Computed values

Crystal, Space group, Case, Method, Remark, Result
BaOsF6, R-3m, "(11-20) surface, 7.5 Å film", HSE06, -, ionization potential (IP) 6.6 eV
orthorhombic V5Ga2Si, #69, "v_Ga^0, 32-atom cell, from the pure elements", PET-OMat-S (machine-learned potential), -, ΔEf 1.8 eV
trigonal ordered TaW4.5Mo0.5, #164, "(10-10) slab, 7.8 Å film", PET-MAD-S 1.6 (machine-learned potential), -, specific surface energy 3.7 J/m²
monoclinic ordered Ba0.25Sr0.75PdTe, #5, -, MGGAC, doubtful, direction-averaged hole mass mh (harmonic mean) 0.466 m_0
rhombohedral La3Y3ScSe8, #166, "Sc_Se^0 (5-fold site), 30-atom cell", HSE06, -, density of states N(E) averaged over approximately EF ± 0.4 eV 0.429 states/eV per atom
tetragonal KRh2P2, #139, "(1 0 1) slab, 11.1 Å film", r2SCAN+SOC, -, specific surface energy 1.0 J/m²
InAl2As2Sb, I-4m2, -, HSE06, -, calculated largest eigenvalue gap in the neighborhood of the Fermi level 1.357 eV; calculated energy of the lowest unoccupied state relative to the highest occupied state 1.357 eV
Hf8InGaC4Te2, Imm2, -, N12, doubtful: it includes the strain energy of another functional's geometry, formation energy -0.8 eV per atom